First-principles data

| Formula | Symmetry | Case | Functional | Remark | Result |
|---|---|---|---|---|---|
| bilayer of WSiGeN4 (N-Ge-N-W-N-Si-N from the bottom) on WSi2N4 in AbBcBbA CaAbAaC stacking | - | sites lettered from the bottom, anions in capitals, strained to a common lattice | r2SCAN+rVV10 | not checked against measurements | Γ-point valence band edge referenced to the upper vacuum level -4.665 eV; layer 1 contribution to the VBM (layers counted from the bottom) 98 %; layer 2 contribution to the VBM (layers counted from the bottom) 2 %; E_CBM at K w.r.t. the vacuum above the top surface -3.102 eV; projected weight of the lowest-energy conduction band state on layer 1 from the bottom 0.00 %; projected weight of the lowest-energy conduction band state on layer 2 from the bottom 100 % |
| SiO2(101) (α-cristobalite, 4.9 single silanols/nm²) | - | band of the O-H stretch of weakly hydrogen-bonded OH bonded to Si (the highest in wavenumber of 3 such; 2 modes per cell) at the reacting site after the step Hf-O-H* + ZrCl4 → Hf-O-ZrCl3* + HCl (earlier: HfCl4 binds at O-H and loses Cl as HCl, then H2O replaces the grafted group's Cl with OH, releasing HCl (three times)), 1.6 nm² cell | r2SCAN+rVV10 | not checked against measurements; the product may have lower forms | out-of-plane IR intensity per cell 27 km/mol |
| non-crystalline In–Ga–Zn oxide with [In]:[Ga]:[Zn] = 3:1:1 | - | O atom (bonded to 2 In and 1 Zn; 3.89 Å from the defect) at an O vacancy holding two H (charge +2; as one H on metal and a hydroxyl; the missing O was bonded to 3 In and 1 Zn; nearest metals In at 2.1 Å, In at 2.2 Å, Zn at 2.7 Å, In at 2.7 Å and Zn at 2.9 Å) | HSE06 on r2SCAN geometries | such values missed their lab check; a learned potential made the glass | ¹⁷O quadrupole coupling constant (C_Q) 6.19 MHz |
| otherwise H-covered Si(110) | - | band of the antisymmetric deformation of SiH3 bonded to Si (mixed with the antisymmetric deformation of SiH3 bonded to Ge; 2 modes per cell) at the reacting site after the step Si2H6(g) → SiH3* + SiH3* (at two bonded surface atoms (bare Si and bare Ge)), 1.3 nm² cell | r2SCAN+rVV10 | not checked against measurements; the product may have lower forms | out-of-plane IR intensity per cell 0.4 km/mol |
| reaction (Cp)* → cyclo[CCHCHCHCH]* + H* on Mo/Si-terminated tetragonal MoSi2(110) | - | - | rev-vdW-DF2 | - | transition-state C–H bond length for the bond being broken 1.75 Å; transition-state imaginary-mode wavenumber with immobile slab atoms, sign dropped 830 cm^-1; Bader charge on the adsorbate in the transition state (net) -1.40 e; ΔE_ZPE‡ for the forward reaction -0.22 eV |
| bare Al(111) | - | C atom (bonded to 2 F and C, and to Al of the surface; one of 2 alike) of intact adsorbed hexafluorobutadiene, coverage 0.91 per nm² | RPBE ΔSCF on r2SCAN+rVV10 geometries | not checked against measurements; at best metastable, as a reacted form is lower | C 1s CLS (reference: C bonded to 2 F and C in C4F6 gas, adsorbate-free surface WF added) -4.17 eV |
| polar orthorhombic HfO2 | Pca2_1, #29 | pair made of a nitrogen-for-oxygen substitution and a scandium-for-hafnium substitution, charge +3, at a 3-fold site of O, C1 symmetry, local vibrational mode: the 2nd highest of 2, an asymmetric O-N-O stretch | RPBE at r2SCAN's lattice | its lab check passed, but had no case like this | wave number within the harmonic approximation 886 cm^-1 |
| amorphous In-Zn oxide (In:Zn = 1:5) | - | O atom (bonded to 1 In and 3 Zn; 3.20 Å from the defect) at an O vacancy (charge 0; the missing O was bonded to 1 In and 3 Zn; nearest metals Zn at 1.6 Å, Zn at 2.1 Å, Zn at 2.3 Å, In at 2.6 Å and Zn at 3.3 Å) | LAK on r2SCAN geometries | such values missed their lab check; a learned potential made the glass | ¹⁷O quadrupole coupling constant (C_Q) 1.90 MHz |
| bcc Mo Σ19 (116)[1-10] symmetric tilt grain boundary containing Pd | - | one solute atom per 0.61 nm² | PBEsol | only its sign in r2SCAN was checked against measurements | solute-induced change in the work of separation per solute atom in the Rice-Wang model, lowest-energy site on either fracture surface (negative = embrittling) -0.73 eV |
| AlH3Br(ads) → AlH2Br(ads) + H(ads) on Al-terminated D023-ZrAl3(110) | - | - | harmonic transition-state theory on rev-vdW-DF2 | this method missed its lab check on barriers | log10 k_f(200 °C) in s⁻¹ 12.5; log10 k_f(300 °C) in s⁻¹ 12.6; log10 k_f(400 °C) in s⁻¹ 12.7; 300 °C reverse rate constant per site at unit coverages, log10(k/s⁻¹) 10.1 |
| cubic BN | - | pair made of a carbon-for-boron substitution and a carbon-for-boron substitution, in its lowest form at each charge | r²SCAN | not checked against measurements | lowest principal value of the force dipole tensor at defect charge q = 0 (positive when it dilates the crystal) -5.6 eV; median of the three elastic dipole tensor eigenvalues for the defect with charge 0 (positive when the crystal tends to expand) 12.1 eV; maximum eigenvalue of the elastic dipole tensor P_ij for q = 0 (positive = expansive) 12.4 eV |
| wurtzite GaN | P6_3mc, #186 | pair made of a beryllium-for-gallium substitution and a zinc-for-gallium substitution, net spin 1 μB at charge +1 and 0 μB at charge 0 | DD-r2SCAN + one-dimensional multiphonon theory with HSE06 coupling | one charge is never the lowest (negative U); other routes probably dominate; such values missed their lab check badly, and real capture can be far faster | direct multiphonon electron capture cross-section at 300 K, charge state +1 8.1e-21 cm² |
| the reaction SiHCl3* → SiHCl2* + Cl* on Si-terminated TaSi2(10-12) precovered with 3.9 N(CH3)2 per nm² | - | 1.53 nm² cell | harmonic transition-state theory on rev-vdW-DF2 | this method missed its lab check on clean surfaces' barriers; the barrier may be too low, as DFT didn't follow the whole path | log10 k_f(200 °C) in s⁻¹ 1.4; log10 k_f(300 °C) in s⁻¹ 3.5; log10 k_f(400 °C) in s⁻¹ 4.9; log10 of the unblocked reaction probability per gas-surface encounter at 300 °C (no blocking by the layer) -9.9 |
| interstitial B near the interface of HfO2/SiO2 on Si(001) (model 2) | - | 0.0 Å into the amorphous SiO2 from interface 3, the second interface of SiO2 with HfO2, bonded to 2 O at charge +3, bonded to 2 Hf + 1 O at charge -1 | HISS | one site in one model; one charge is only metastable; includes a wider rearrangement of the stack; the defect moves or rebonds away from this site; not converged with the cell's size; its depth differs with its charge; the same calculation in HSE06 missed its lab check | thermodynamic transition level ε(+3/+1) relative to the Si valence band maximum -0.70 eV; thermodynamic transition level ε(+2/+1) relative to the Si valence band maximum -1.47 eV; thermodynamic transition level ε(+1/0) relative to the Si valence band maximum 3.54 eV; thermodynamic transition level ε(+1/-1) relative to the Si valence band maximum 2.70 eV |
| InGaZnO4 (space group R3m) doped with 1.4×10²¹ cm⁻³ Se on 11.1% of the Ga sites | - | crystal with Ga and Zn in separate layers, periodic array of neutral dopants, at the undoped r2SCAN lattice, site symmetry m, no spin-orbit coupling | LAK on r2SCAN geometries | not checked against measurements; another form is close in energy, and other methods may prefer it | calculated mean in-gap impurity-band position ⟨E_IB⟩ − E_VBM (majority spin) 0.81 eV; calculated energy of the in-gap impurity band bottom in the majority-spin channel with respect to the valence band edge 0.77 eV; calculated upper edge of the majority-spin impurity band in the gap, measured from the valence band maximum 0.85 eV; filling fraction of the dopant-induced majority-spin band in the gap 100 %; dopant (Se) contribution to the spin-majority defect band in the gap 42 %; contribution of the atoms neighboring Se to the majority-spin in-gap impurity band 37 % |
| corundum-type Ga2O3 | - | zinc at an interstitial site, charge +2, no free-carrier scattering, 1e20 defects/cm³, averaged over directions | PBEsol (partly with r2SCAN force constants) + T-matrix and Boltzmann transport | the same calculation in r2SCAN missed its lab check on dopants that give free carriers; the defect's scattering is probably a little low | k_L (T = 300 K, boundary scattering length 20 nm) 4.86 W m⁻¹ K⁻¹; k_L (T = 300 K, boundary scattering length 100 nm) 7.02 W m⁻¹ K⁻¹; k_L (T = 300 K, boundary scattering length 1000 nm) 10.1 W m⁻¹ K⁻¹ |